Co5Ir4Ni (P4/mmm); SevenNet-0 (machine-learned potential); elastic stiffness constant C44 97.30 GPa; Voigt-Reuss-Hill Poisson ratio ν_VRH 0.367; isotropic aggregate VP 4.537 km/s; aggregate shear-wave velocity VS 2.081 km/s; ΘD (elastic) 303.0 K
Be2SSe (I-42d), biaxial ε∥ = -3%, (100) plane; r2SCAN; volume per atom 15.2 A^3/atom